Simulation summary

polar o-HfO2 co-doped on the cation sublattice with La (6.25%) and Nb (6.25%), (001) film, +2% biaxial strain, one Hf28La2Nb2O64 SQS by DFT (LDA) (remark: not checked against measurements) => a-axis lattice constant 5.307 Å, b-axis length 5.118 Å, unit-cell edge c 4.968 Å
O⁻ + SnF⁺ ion-pair channel of gas-phase SnOF under electron impact by B2GP-PLYP-D3(BJ)//ωB97X-D3(BJ) (remark: not checked against measurements) => thermochemical onset at 0 K 9.20 eV
zinc-blende Si0.5Ge0.5 (No. 216), Hf at an interstitial site, ordered alloy, lowest-energy configuration along the migration path by DFT-HSE06 (remark: not checked against measurements) => charge-state +1 relaxation volume, Fermi level pinned to the valence band edge 16.7 Å^3, V_rel (q = +1, EF = CBM) 13.9 Å^3
dissociative electron attachment to gas-phase W(O)H2 yielding H⁻ and W(O)H by ωB97M-V//ωB97X-D3(BJ) (remark: not checked against measurements) => thermochemical onset at 0 K 2.59 eV
alpha-trisilicon tetranitride, K at an interstitial site by DD-RSH-CAM (remark: the carriers may be the host's own; a lower state may be missing; a further charge may be stable; this method missed its lab check) => only stable charge state 1 e
B31 nickel monosilicide, S substitutional on Si by RPBE (remark: not checked against measurements) => Ω_rel 2.1 Å^3, strain derivative of the formation energy under tensile biaxial strain in the (001) plane -32 meV/%, strain derivative of the defect formation energy under uniaxial tension along [100] 1 meV/%
Ru (0001), bare, reaction Hf(OiPr)4 → Hf(OiPr)3* + OiPr* (Hf(OiPr)4 = tetraisopropoxohafnium) at a full inhibitor layer of butanethiol (bound by BuSH → C4H9S* + ½ H2; 5.7 per nm²), less one molecule per cell,, 1.57 nm² periodic slab, gas held at 10 Pa by transition-state theory on rev-vdW-DF2//r²SCAN+rVV10 (remark: not checked against measurements; from a constrained structure, not a true saddle; with estimated vibrations) => log10 of the first-order rate constant for reaction of the adsorbed species, in s⁻¹, at 250 °C -28.1
polar o-phase Hf0.5Zr0.5O2 (Pca2_1) doped with Ca on 3.12% of cation sites, with 1.56% of the O sites vacant for charge compensation and a further 1.56% vacant uncompensated, fully relaxed, one Zr16Hf15CaO62 SQS, uniform switching through the tetragonal P4_2/nmc structure by DFT (LDA) (remark: not checked against measurements) => polarization reversal barrier 47.9 meV per formula unit, reaction energy of polarization switching, E_final − E_initial, without dopant rearrangement 21.9 meV per formula unit, ferroelectric polarization Ps along c, half of the total reversal 2P_s 51.4 μC/cm²
gas-phase reaction GeH4 + HF → GeH3F + H2 by CCSD(T)//PBE0-D3(BJ) => enthalpy of reaction at 298 K -33.0 kJ/mol
4H-SiC (P63mc), Mg on Si's site, on the quasi-cubic site of Si, net spin 2 μB at charge 0 and 1 μB at charge -1 by DD-r²SCAN + one-dimensional multiphonon theory with HSE06 coupling (remark: the carrier changes its orbital on the way; from an extrapolated curve; such values missed their lab check badly, and real capture can be far faster) => direct multiphonon-emission cross section for valence-band hole capture at 300 K, q = -1 3.7e-15 cm²
gaseous Zr(MeCp)(OMe), name: methoxo(methylcyclopentadienyl)zirconium by r²SCAN-D4//ωB97X-D3(BJ) (remark: not checked against measurements) => ionization energy without geometry relaxation 5.77 eV, adiabatic ionization energy 5.71 eV, vertical electron affinity EA_v 0.31 eV
Zr-alloyed SrTiO3 perovskite with 4 Zr on the Ti sublattice per 8 formula units, one quasi-random cell, stress-free, space group Cc, pseudocubic axes a ≤ b ≤ c, single domain at 0 K and fixed strain by DFT (LDA) (remark: the same calculation in r2SCAN+rVV10 missed its lab check; the cell is polar, so this may be a frozen ferroelectric's response; omits the quantum motion that keeps real SrTiO3 non-polar) => mean static dielectric constant ε0 64.8, total (electronic + ionic) dielectric constant along a 76.5, zero-frequency dielectric constant for E ∥ b 58.9, εc(0) 58.9
amorphous SiO2 film surface with an areal OH density of 4.1/nm², reaction hexyne → C6H10(HO)* (in which the surface's Si-O bond parts, with what it took from the surface in brackets; hexyne = 3-hexyne), 1.45 nm² supercell by HSE06-D3(BJ)//r²SCAN+rVV10 (remark: not checked against measurements; one patch of a glass that a learned potential made; the slab has a lower form) => ΔEr for forming the adsorbed products from the non-interacting reactants, with the surface annealed -1.07 eV
GeSi3 (P-4m2), Cu on Si's site, an ordered alloy, on the 2g site with 2 Si + 2 Ge neighbours at a mean 2.38 Å by DD-RSH-CAM => nearest-neighbour distance dNN of Cu (neighbour: Si), charge 0 2.29 Å, off-center displacement of Cu (charge state 0) 0.19 Å, nearest-neighbour distance dNN of Cu (neighbour: Si), charge -1 2.27 Å, off-center displacement of Cu (charge state -1) 0.12 Å, nearest-neighbour distance dNN of Cu (neighbour: Si), charge -2 2.27 Å, off-center displacement of Cu (charge state -2) 0.11 Å
interstitial carbon in a monoclinic ZrO2(010) stack between TiN(001) electrodes, enriched by 5.5 O per nm², distance to the outermost electrode plane 1.3 Å, interface 1, sheet density 9.2×10¹³ cm⁻² by DFT-PBEsol (remark: one site in one model; another form of the defect shifts it differently; only its sign was checked against measurements) => ΔSBH for electrons (positive = increase in effective work function) -0.23 eV
gaseous CF3CF2CFCF2CF2CF3 by ωB97M-V//ωB97X-D3(BJ) (remark: not checked against measurements) => adiabatic electron affinity (AEA) 2.87 eV